Calculated properties

Formula & Space group & Method & Energy separation to the next valence band of the same spin [eV] \\
\hline
Cs$_2$Mo$_3$O(PO$_4$)(P$_2$O$_7$)$_2$ & P2$_1$/m & r2SCAN+U & 0.00 \\
potassium sodium neptunium fluoride KNa$_2$NpF$_6$ & R3 & r2SCAN & 0.12 \\